First-principles data

[harmonic transition-state theory on rev-vdW-DF2] RuO_ad → Ru_ad + O_ad on RuAl (110) (Al/Ru termination) (remark: this method missed its lab check on barriers): log10 of the forward rate constant in s⁻¹ at 200 °C = 9.7, log10 of the forward rate constant in s⁻¹ at 300 °C = 10.1, log10 of the forward rate constant in s⁻¹ at 400 °C = 10.4, log10 k_b (s⁻¹ per site, unit coverages) at 300 °C = 6.2
[rev-vdW-DF2] bare Co(0001), band of the Mo-Cl stretch of Cl bonded to Mo (one mode per cell) at the reacting site after the step MoO2Cl2 → MoOCl2* + O*, 0.8 nm² cell (remark: not checked against measurements; the product may have lower forms): IR intensity per cell with the field normal to the surface = 21 km/mol
[harmonic transition-state theory on r2SCAN+rVV10//rev-vdW-DF2] the reaction SiH2Cl2* → SiHCl2* + H* on Si-terminated TaSi2(10-12) precovered with 17.7 Ta per nm², 1.53 nm² cell (remark: the same calculation in rev-vdW-DF2 missed its lab check on clean surfaces' barriers; the surface itself rearranges; an adsorbed state may be short-lived; it may split as it lands; the layer has a lower arrangement that the search missed; the barrier may be far too high, as the path may not begin at the reactant's lowest pose; the saddle is mainly another motion than the bond's breaking; further bonds break past the saddle): log10 of the forward rate constant in s⁻¹ at 200 °C = -16.1, log10 of the forward rate constant in s⁻¹ at 300 °C = -10.8, log10 of the forward rate constant in s⁻¹ at 400 °C = -7.2
[PBE0-D4//rev-vdW-DF2] gaseous InC6H13O3 in the saturated vapor over solid In2(C4H7O3)2(Me)4 (C4H7O3 has SMILES COC(=O)C(C)[O-]), molecular crystal, space group P21 (remark: the same calculation in rev-vdW-DF2 missed its lab check on differences between like compounds; melting and decomposition are ignored; this method overstates metal-organics' vapor pressures, on average over tenfold): mole fraction at T(P_vap = 1 Torr) = 1.5e-05
[HSE06 ΔSCF on r2SCAN+rVV10 geometries] Si0.5Ge0.5(100)-2×1 with 1 ML of H (one on every dimer atom), C atom (in C2H5Zn; bonded to 3 H and C) of the adsorbed product of the step Si-H* + ZnEt2 → Si-ZnEt* + C2H6, adsorption density 0.82 nm⁻² (remark: its lab check passed, but had no case like this; one random arrangement of the alloy; the product may have lower forms): E_B(C 1s) (adsorbate-free surface E_vac = 0, calibrated to one experimental line) = 289.25 eV
[r2SCAN+rVV10] tetragonal (P42/nmc) Hf0.75Zr0.25O2 with Gd on 6.25% of the cation sites and compensating vacancies on 1.56% of the O sites, stress-free, one quasi-random Hf23Zr7Gd2O63 cell: volumetric mass density = 9.436 g/cm³, effective polar phonon frequency = 183 cm⁻¹
[r2SCAN on r2SCAN+rVV10 geometries] amorphous MgSiO3 network, one N2 molecule, at one cell's bottleneck, in a ring of 2 Mg, 4 Si and 6 O atoms, centred 1.88 Å from the nearest atom of the undisturbed glass, closest contact N to O 2.25 Å (remark: not checked against measurements; a learned potential made the glass; a lower path may be missing): activation energy for permeation, from the gas phase to the top of the easiest path through the glass = 3.30 eV, overall diffusion barrier along the optimal minimum-energy path (MEP) through the glass, referenced to the lowest-energy site = 2.60 eV
[r2SCAN ΔSCF on r2SCAN+rVV10 geometries] clean (001)-oriented C54 TiSi2 surface, Cl atom (in Cl2MoO; bonded to Mo, and to Ti of the surface; Cl-Mo 2.41 Å, Cl-surface Ti 2.46 Å) of reacted MoOCl4 (split into Cl2Mo (on Si and Ti), O (on Si and Ti) and 2 × Cl (on Ti)), adsorption density 0.64 nm⁻² (remark: not checked against measurements; the thin slab distorts; the surface is metastable, as it has a lower form; other products may be lower): ΔBE(Cl 2p3/2) vs. Cl bonded to Mo in MoOCl4(g) (adsorbate-free surface work function Φ added) = -3.05 eV, Cl 2p3/2 BE shift, initial-state part (adsorbate-free surface WF added, reference: Cl bonded to Mo in gas-phase MoOCl4) = -0.99 eV, Cl 2p3/2 BE shift due to final-state effects, referenced to Cl bound to Mo in MoOCl4 vapor (WF of the adsorbate-free surface added to the BE) = -2.06 eV